First-principles data

| crystal | space group | case | functional | result |
|---|---|---|---|---|
| Hf2SSe2Te | Pm | 2D sheet, 1 layer | rev-vdW-DF2 | VBM depth below vacuum 5.05 eV |
| rock-salt YBi (001) surface | Fm-3m | 12.7 Å film | WC | density of electronic states g(E) within roughly 0.2 eV on either side of the Fermi level 0.145 states/eV per atom |
| InAl3O6 | R3 | Zn_In defect, 1 in 4 | GGA-PBEsol | total spin magnetic moment of the cell 0.999 μB; maximum atom-resolved spin moment 0.079 μB |
| monoclinic InGaO3 (100) surface | - | 19.1 Å film | GGA-PBEsol | VBM depth below vacuum 6.69 eV |